Calculated properties

When the third transition state (TS3) for H2O2 cleaving the Al-O bond of the Al(OH)2(H2O)-OAl(OH)2(H2O) cluster model of Al2O3 in aqueous solution, with the O-O bond of H2O2 retained (3 further explicit waters, etchant at 1 mol/L, a path on which the metal first binds the new group; at this point: Al-O breaks and H transfer) is calculated with B3LYP-D4/C-PCM, the length of the Al–O bond to the leaving group is 2.630 Å and the abs(ν_imag) is 109 cm^-1.
We ran ωB97X-D3(BJ) on an intermediate of the gas-phase ligand exchange Ir(acac)(cod) + AlI3 → Ir(cod)I + Al(acac)I2 (singlet, with both the old and the new bonds; acac: acetylacetonate, cod: 1,5-cyclooctadiene) and found that its Al–O distance (bond formed in the reaction) is 1.75 Å and its Mayer bond order for the aluminum–oxygen bond established in the course of the reaction is 0.87.
When the product complex of the gas-phase ligand exchange Cu(hfac)(cod) + AlH3 → CuH(cod) + AlH2(hfac) (singlet; cod: 1,5-cyclooctadiene, hfac: hexafluoroacetylacetonate) is calculated with ωB97X-D3(BJ), the Al–O distance (bond formed in the reaction) is 1.88 Å and the Mayer bond order for the aluminum–oxygen bond established in the course of the reaction is 1.14.
We ran ωB97X-D3(BJ) on the product complex of the gas-phase ligand exchange Cu(dmap)2 + Al(CH3)2Cl → Cu(dmap)Cl + Al(dmap)(CH3)2 (doublet; dmap: 1-dimethylamino-2-propoxide) and found that its Al–O distance (bond formed in the reaction) is 1.85 Å and its Mayer bond order for the aluminum–oxygen bond established in the course of the reaction is 0.88.
When the protolytic elimination of HF from Al(OH)2F + H2O to form Al(OH)3 in the gas phase is calculated with ωB97X-D3(BJ), the interatomic distance R(Al-O) of the newly created bond in the first product is 1.69 Å, the Mayer bond order of the first product's new aluminum–oxygen bond is 1.23, the net atomic charge of Al in the first product by Hirshfeld partitioning is 0.72 e, the r(H–F) for the bond formed in the second product is 0.93 Å and the Mayer bond order of the new H-F bond in the second product is 0.97.
We ran B3LYP-D4/C-PCM on aqueous-phase Al(OH)F(H2O)-OAl(OH)2(H2O) (pre-attack state, target bond denoted by the dash) and found that its length of the Al–O bond to the leaving group is 1.831 Å.